Calculations on R-niobium pentoxide with DFT (r2SCAN) yield a mean specific surface energy of the Wulff polyhedron of 0.68 J/m^2, a Wulff area ratio A_{hkl}/A_total for the dominant form of 35 %, a Wulff shape flatness of 1.29, an elongation of the equilibrium morphology of 1.29, a sphericity of the Wulff shape of 0.87 and an E_form (5 nm NP) of -2.798 eV atom⁻¹. Calculations on bromine on the Si(111) surface strained by +0.8% with our DFT code (LDA) yield a grafting energy of -0.725 eV per site, an ionisation energy of 5.46 eV and an EA of 5.04 eV. With hybrid DFT (HSE06), we obtain for ZnSeO3 (zinc selenite) (Pnma, no. 62) a theoretical direct band gap of 5.39 eV. Calculations on the (010) face of protactinium nickel iridium phosphide (Pa2Ni6Ir2P) (Amm2, no. 38) with RPBE yield a dissociative adsorption barrier of gas-phase N2 (RPBE) of 0.16 eV, a RPBE energy barrier for N2 dissociation from the molecularly adsorbed state of 0.91 eV, a DFT-RPBE transition state energy for dissociative chemisorption of N2 of 0.16 eV, a RPBE molecular adsorption energy of N2 of -0.74 eV and a RPBE energy of N2 fragments coadsorbed on neighboring sites of -0.89 eV. Calculations on SiO2: α-quartz with 1 B added, and 1 O and 1 Si removed, in charge state −1, structure 38d4db with our DFT code (PBEsol) yield an energy relative to the starting structure of -4.01 eV. Calculations on cesium calcium phosphide (CsCaP) (R-3m, no. 166) with hybrid DFT (HSE06) yield a theoretical E_gap of 1.86 eV. Calculations on YBi3O4Cl4 (Pmm2, no. 25) with r²SCAN+D4, averaged at 300 K yield an average hole effective mass of 1.46 m_e. With VASP (PBEsol, Makov-Payne), we obtain for HfO2 with a four-coordinated vacancy next to strontium under Δμ(O) = −3 eV conditions a thermal trap depth of the first electron of 1.23 eV, an ionic relaxation energy for the first excess electron of 1.03 eV and an effective correlation energy U_eff of 0.552 eV.